Calculated properties

Within r2SCAN+rVV10, petzite Ag3AuTe2(310) (remark: perhaps lowered by a distortion) is found to have a surface energy σ of 0.6 J m⁻².